First-principles data

Compound; Space group; System; Method; Result
orthorhombic Sc2RbCl7; Cmmm, orthorhombic; +3% (001) biaxial strain; r2SCAN+D3(BJ); "E(ε) − E(0) 14.12 meV/atom; average in-plane stress (tensile positive) 2.705 GPa"
scheelite-type yttrium orthovanadate; -; +2% [001] uniaxial strain, lateral dimensions fixed; DFT (r2SCAN); "E(ε) − E(0) 3.141 meV/atom; uniaxial tensile stress (negative in compression) 4.135 GPa"
orthorhombic Zn3MgO4; Cmmm, orthorhombic; -2.4% uniaxial strain parallel to [100]; rigid-ion Morse (force field); "E(ε) − E(0) 4.909 meV/atom; uniaxial tensile stress (negative in compression) -7.278 GPa"
K2NiF4-type barium orthostannate; -; -0.8% (001) biaxial strain; rev-vdW-DF2; "E(ε) − E(0) 1.519 meV/atom; average in-plane stress (tensile positive) -1.667 GPa"
NbAs2; C2/m; -3% biaxial strain in the (100) plane; N12; "E(ε) − E(0) 31.10 meV/atom; average in-plane stress (tensile positive) -9.741 GPa"
rhombohedral AlKSbH; R3m, rhombohedral; -2% (0001) biaxial strain; DFT (PBEsol); "E(ε) − E(0) 5.743 meV/atom; average in-plane stress (tensile positive) -1.806 GPa"
rhombohedral Au3Cs3P2; R-3m, rhombohedral; +1.5% uniaxial strain parallel to [11-20]; DFT (r2SCAN); "E(ε) − E(0) 0.346 meV/atom; uniaxial tensile stress (negative in compression) 0.225 GPa"
3R beta-CuCNS; R3m, rhombohedral; +1% uniaxial strain parallel to [11-20]; MACE-MPA-0 (machine-learned potential); "E(ε) − E(0) 0.133 meV/atom; uniaxial tensile stress (negative in compression) 0.238 GPa"
VNi6Bi; P4/mmm; -1% biaxial strain in the (001) plane; DFT-LDA; "E(ε) − E(0) 1.912 meV/atom; average in-plane stress (tensile positive) -2.769 GPa"
Na2ZnSiS2Se2; Fmm2; -1.2% biaxial strain in the (010) plane; WC; "E(ε) − E(0) 2.101 meV/atom; average in-plane stress (tensile positive) -1.146 GPa"
orthorhombic Al3PtNb2; Cmmm, orthorhombic; -1% (001) biaxial strain; PET-OMAD-S (machine-learned potential); "E(ε) − E(0) 2.067 meV/atom; average in-plane stress (tensile positive) -2.148 GPa"
tetragonal MoZrN; P4/nmm, tetragonal; +1% [110] uniaxial strain, lateral dimensions fixed; PET-OMat-S (machine-learned potential); "E(ε) − E(0) 1.886 meV/atom; uniaxial tensile stress (negative in compression) 4.340 GPa"
rhombohedral SiGe3; R3m, rhombohedral; +3% (0001) biaxial strain; MACE-MPA-0 (machine-learned potential); "E(ε) − E(0) 19.37 meV/atom; average in-plane stress (tensile positive) 4.307 GPa"
wurtzite ZnO; P63mc; +3% shear strain between [0001] and [11-20]; r2SCAN-L; "E(ε) − E(0) 1.270 meV/atom; shear component of the stress tensor 1.105 GPa"
α-cristobalite silica; P41212, tetragonal; +2% uniaxial strain parallel to [001]; DFT (PBEsol); "E(ε) − E(0) 0.769 meV/atom; uniaxial tensile stress (negative in compression) 0.833 GPa"
monoclinic InNaK2I4; P2/m, monoclinic; +1.5% uniaxial strain parallel to [010]; DFT-LDA; "E(ε) − E(0) 0.351 meV/atom; uniaxial tensile stress (negative in compression) 0.201 GPa"
triclinic Cu2BaGeS3Se; P1, triclinic; -1% (100) biaxial strain; DFT (r2SCAN); "E(ε) − E(0) 1.245 meV/atom; average in-plane stress (tensile positive) -0.872 GPa"
orthorhombic Al3Ni5; Cmmm, orthorhombic; +1% (100) biaxial strain; PET-OMat-S (machine-learned potential); "E(ε) − E(0) 1.083 meV/atom; average in-plane stress (tensile positive) 1.450 GPa"
roquesite (copper indium sulfide); -; +1% (001) biaxial strain; SOGGA; "E(ε) − E(0) 0.816 meV/atom; average in-plane stress (tensile positive) 0.698 GPa"
Mg2ZnO3; Cc; -1.2% biaxial strain in the (001) plane; rigid-ion Morse (force field); "E(ε) − E(0) 2.483 meV/atom; average in-plane stress (tensile positive) -2.795 GPa"
LiNbO3-type zinc metatitanate; -; ε_biax = +3% in the (0001) plane, all other strains zero; DFT-LDA; "E(ε) − E(0) 27.18 meV/atom; average in-plane stress (tensile positive) 14.11 GPa"
tetragonal Mg5S4Te; I-4m2, tetragonal; ε_biax = +2% in the (001) plane, all other strains zero; DFT (r2SCAN); "E(ε) − E(0) 6.999 meV/atom; average in-plane stress (tensile positive) 2.189 GPa"
orthorhombic RbO2Cl; Cmcm, orthorhombic; +3.6% [001]/[100] shear strain; DFT (r2SCAN); "E(ε) − E(0) 0.461 meV/atom; shear component of the stress tensor 0.206 GPa"
Li2O; P42/mnm; +2% biaxial strain in the (001) plane; rigid-ion Morse (force field); "E(ε) − E(0) 2.670 meV/atom; average in-plane stress (tensile positive) 2.130 GPa"